How well do first-principles methods describe CaMg(CO3)2 (R-3c)?

### Formation energy
| source | value | notes |
|---|---|---|
| DFT (r2SCAN) | -2.32 eV/atom | calculated |
| experiment | -2317 kJ/mol, or -2.4011 eV/atom | formation enthalpy, dolomite, 298 K, cation-disordered |